1. uncovered TiN(100) compared with amorphous SiO2 having an OH density of 4.1 nm⁻², initial uptake of tricarbonyl(trimethylenemethane)ruthenium after the inhibitor butylamine (100 Pa; a full layer wherever it stays), 10 Pa precursor partial pressure: transition-state theory on r2SCAN+rVV10 (no better than guessing on published processes) (remark: this method missed its lab check on sticking probabilities; first steps on ideal surfaces, not a film's selectivity; one patch of a glass that a learned potential made; the limits are for a further step that takes 1 s or no time; the reference surface relaxed to a lower form; the slab has a lower form; this approach missed its lab check on selectivity; uptake on TiN(100) may be too low) lower bound on log₁₀(r_TiN(100)/r_SiO2) at 250 °C -31.7, lower bound on log₁₀(r_TiN(100)/r_SiO2) at 350 °C -26.7, upper bound of the log10 uptake-rate ratio of TiN(100) to SiO2 at 250 °C -30.2, upper bound of the log10 uptake-rate ratio of TiN(100) to SiO2 at 350 °C -23.4